DFT results

[r²SCAN+rVV10] SiO2(101) (α-cristobalite, 4.9 single silanols/nm²), reaction Y-O-H* + InMe3 → Y-O-InMe2* + CH4 (next cycle's ligand exchange; following O-H* + YCp3 → O-Y(C5H5)2* + CpH and then O-Y(C5H5)2* + H2O → O-Y(C5H5)(OH)* + CpH and then O-Y(C5H5)(OH)* + H2O → O-Y(OH)2* + CpH; the grafted Y is bonded to three O and one OH of the surface), A_cell = 1.63 nm² (remark: a surface group had already gained or lost an atom, unlike in the equation; the reference surface relaxed to a lower form; the starting fragment isn't quite the equation's): ZPE correction to the activation energy relative to the adsorbed state = -0.10 eV, zero-point energy correction to the transition-state energy relative to the separated reactants = -0.04 eV, ΔZPE_ads (pre-reaction state) = 0.07 eV, ΔZPE (separated reactants → separated products) = 0.06 eV